When holes in hafnium disulphide [Fd-3m] is calculated with r2SCAN+SOC (remark: The undoped crystal's own electrons and holes change the coefficient by 10 μV/K or more up to 10¹⁸ per cm³ at 900 K, and the second set's often at heavier doping and lower temperature too. Those values hang on the gap, and on giving electrons and holes the same relaxation time. r2SCAN usually makes a gap too narrow. HSE06 gives these bands a gap of 1.37 eV), the maximum PF/τ at room temperature with a Seebeck coefficient of at least 100 μV/K in magnitude is 8.2 ×10¹⁰ W/(m K² s).
We ran r2SCAN+U on strontium iron iridium oxide (Sr6FeIr2O12) [C2/m] (at T = 300 K) (remark: metallic, and in good metals electrons carry most of the heat; the lattice part leaves out scattering by electrons, so may be too high) and found that its lattice thermal conductivity is 2.8 W m-1 K-1, its lattice thermal conductivity without isotope scattering is 2.8 W m-1 K-1, its lattice thermal conductivity of a polycrystal with 100 nm grains is 2.2 W m-1 K-1, its lattice heat diffusivity is 1.1 mm²/s, its CV/V is 2.51 MJ/(m³ K) and its Cv-weighted anharmonic phonon linewidth as % of frequency is 3.6.
When mobile electrons in strontium germanide (Sr5Ge3) [I4/mcm] is calculated with HSE06+SOC, the Seebeck coefficient at 600 K and a carrier concentration of 1e+18 cm⁻³ is 11 μV/K, the Seebeck coefficient at 600 K and a carrier concentration of 1e+19 cm⁻³ is 8 μV/K, the Seebeck coefficient at 600 K and a carrier concentration of 1e+20 cm⁻³ is -21 μV/K and the Seebeck coefficient at 600 K and a carrier concentration of 1e+21 cm⁻³ is -48 μV/K.
We ran HSE06+SOC on SrZnHf2N4 [Cmcm] and found that its undoped electrical conductivity over relaxation time along the a axis at 900 K is 0.00065 ×10¹⁸ per Ω m s, its conductivity-to-relaxation-time ratio (undoped, b direction, 900 K) is 0.00023 ×10¹⁸ per Ω m s and its σc/τ (undoped, 900 K) is 0.00022 ×10¹⁸ per Ω m s.
When barium magnesium selenide (BaMgSe2) [Pnma] is calculated with r2SCAN+rVV10, the barium phonon band centre is 88 1/cm, the magnesium phonon band centre is 210 1/cm and the selenium phonon band centre is 124 1/cm.
We ran r²SCAN on BaSbF5 [Pbcm] and found that its √⟨u²⟩ per Cartesian component for Ba at 0 K is 0.038 angstrom, its √⟨u²⟩ per Cartesian component for Sb at 0 K is 0.040 angstrom and its √⟨u²⟩ per Cartesian component for F at 0 K is 0.073 angstrom.
We ran r²SCAN on cotunnite hafnia and found that its hull distance is 116 meV per atom, its cohesive energy (E_coh) is 7.70 eV atom⁻¹, its density ρ is 11.76 g/cc and its energy of formation including the spin-orbit interaction is -3.680 eV atom⁻¹. When HfO2 (monoclinic, P21/c) is measured, the cohesive energy is 7.81 eV per atom (atomization enthalpy at 298 K, thermochemical cycle). When HfO2 (phase not stated) is measured, the formation enthalpy is -271.1 kcal/mol (298 K). When HfO2 (tetragonal, P42/nmc) is measured, the density is 10010 kg/m³.
We ran r²SCAN on scandium titanium oxide (Sc4Ti3O12) [P1] and found that its upper limit of the energy barrier to polarisation reversal is 76.7 meV per atom, its upper bound on the polar well depth is 76.7 meV per atom, its upper bound on the ideal switching field is 35.6 MV/cm and its energy of the nonpolar reference structure relative to the polar phase is 76.7 meV per atom.